First-principles data

compound  symmetry  functional  result
tetragonal La$_{2}$CuZn$_{4}$Al$_{3}$  P$\bar{4}$m2, tetragonal  mBEEF  density of states within about 0.4 eV of the Fermi level 0.474 states/eV per atom
hexagonal YbNiAl  P$\bar{6}$2m, hexagonal  HSEsol  calculated band gap 0.00 eV
cubic CuGa$_{5}$O$_{8}$  F$\bar{4}$3m, cubic  r2SCAN  lattice constant a 8.328 Å
LaSi2TaO8  I-4  HSE06  lattice constant a 4.787 Å; lattice constant c 11.07 Å